Fe3Rh (Fm-3m) by revTPSS -> magnetic moment 2.31 μ_B/atom; vs expt.: Fe0.75Rh0.25 (alloy): saturation moment per atom = 2.39 μB (0 K)
MnCo2Ga4 (P4/mmm), (312) surface by r²SCAN -> surface energy γ 1.56 J/m2
ZrSnTe3 (R-3) by strained cells' stresses (r²SCAN+rVV10) -> input longitudinal modulus for the AMSET calculation 60 GPa
ScSbO4 (Cmmm) by r²SCAN -> volumetric mass density 5.38 g/cm3, energy relative to competing phases -83 meV atom⁻¹, atomisation energy per atom 5.54 eV per atom
MoTc2Si (P4/mmm) by PBEsol -> volume per atom 13.7 A^3/atom
Cu3Sn2Si3P6 (I-43m), (111) surface by r²SCAN (remark: may be polar) -> surface energy γ 0.96 J/m2
Mg6WO8 (Cmmm) by r²SCAN with independent particles and G0W0's gap, at long wavelengths -> IPA birefringence Δn(0) in the static limit 0.305, n(0) (IPA) 1.89
LiLa2VO6 (P21/c) by r²SCAN -> calculated Eg 2.21 eV
Cu4ZnV2O8 (P-4) by r²SCAN+U -> volume per atom 12.2 A^3/atom
Pd2BeB (Amm2) by PBEsol -> bulk modulus B 222 GPa
CsGaS2-mC16, (010) surface by r²SCAN+rVV10 -> E_vac − E_VBM 4.93 eV
cristobalite-type BPO4 (I-4) by r²SCAN -> magnetic moment 0.00 μ_B/atom
PtSnS (Pca21), (010) surface by r²SCAN+rVV10 -> E_vac − E_VBM 5.77 eV
LiAl3 (R-3m), (10-14) surface by PBEsol -> surface energy γ 0.75 J/m2
MgRh2TiO6 (R3) by r²SCAN+U -> G-modulus 83 GPa, Young modulus 221 GPa
BiSbO2S (Cmc21), (110) surface by r²SCAN -> surface energy γ 0.31 J/m2